DFT results

According to GGA-PBEsol, antiperovskite FeCo<sub>3</sub>N has a net magnetization of 1.46 μB/atom.

At the LDA level, TiCoBi in F-43m (in the unit cell of TiCoSb) shows a net magnetization of 0.00 μB/atom.

According to EV93, C<sub>10</sub>H<sub>8</sub>Cl<sub>2</sub>CuI<sub>2</sub>N<sub>2</sub> in P-1 has a net magnetization of 0.04 μB/atom.

According to GGA-PBEsol, MgMnSi in P4/nmm has a net magnetization of 0.56 μB/atom.

At the PBEsol+SOC level, TiTe<sub>5</sub> in Cmmm shows a net magnetization of 0.15 μB/atom.

According to LDA, Mn2GeSn in P4/mmm (on the lattice of Mn2GeAl) has a net magnetization of 0.29 μB/atom.

At the LDA level, CaFeSn<sub>2</sub> in Cmcm shows a net magnetization of 0.00 μB/atom.

According to PBEsol+SOC, HfTa2Fe3 in P4/mmm has a net magnetization of 0.32 μB/atom.

At the r²SCAN level, UCo<sub>5</sub>Si<sub>3</sub> in P4/mmm (remark: doubtful: it relaxed to a cell whose proportions differ from the given one's by over 8%) shows a net magnetization of 0.45 μB/atom.

At the MS-B86bl level, Zn<sub>2</sub>CrAl<sub>3</sub>O<sub>8</sub> in R-3m shows a net magnetization of 0.21 μB/atom.

According to MS-PBEl, CoZn in P4/mmm (remark: doubtful: it relaxed to a cell whose proportions differ from the given one's by over 8%) has a net magnetization of 0.80 μB/atom.

According to BEEF-vdW, FeCo<sub>3</sub>Ni<sub>3</sub> in R3m has a net magnetization of 1.33 μB/atom.

According to GGA-PBEsol, Ir<sub>2</sub>CoPt in P4mm (↑↑ spin arrangement) has a net magnetization of 0.37 μB/atom.

Measurements on unstrained Ni3Al (L12, Pm-3m) find a saturation moment per atom of 0.0575 μB. At the GGA-PBEsol level, γ′-trinickel aluminide in Pm-3m (-0.8% strain applied along the [111] axis) shows a net magnetization of 0.17 μB/atom.

At the AM05+SOC level, FeCoPt<sub>2</sub> in P4/mmm shows a net magnetization of 1.35 μB/atom.

At the r²SCAN level, Ca<sub>2</sub>Ti<sub>2</sub>As<sub>2</sub>OCl<sub>2</sub> in I4/mmm ((001) plane strained biaxially by +1.5%) shows a net magnetization of 0.18 μB/atom.

At the r²SCAN level, SrCaFeGeO<sub>6</sub> in F-43m shows a net magnetization of 0.40 μB/atom.

At the r²SCAN level, BaVMnP2 in I-4m2 (-2.25% biaxial strain in the (001) plane, other dimensions held) (remark: doubtful) shows a net magnetization of 0.31 μB/atom.

At the GGA-PBEsol level, Co5NiSi6 in C2/m shows a net magnetization of 0.10 μB/atom.

According to LDA, IrMn in P4/mmm ((001) plane strained biaxially by +1%) has a net magnetization of 0.00 μB/atom.

At the GGA-PBEsol level, Mn4Co2GaSi in P-4m2 (remark: doubtful) shows a net magnetization of 0.63 μB/atom.

At the r²SCAN+SOC level, FeGaAl in P42/mmc (remark: not the ground state) shows a net magnetization of 0.50 μB/atom.

According to GGA-PBEsol, Ba2CoAuN2 in Pmmm (on the lattice of Ba2CoCuN2) has a net magnetization of 0.00 μB/atom.

According to GGA-PBEsol, Fe<sub>6</sub>ZrGe<sub>4</sub> in R-3m (↑↑ spin arrangement) has a net magnetization of 0.93 μB/atom.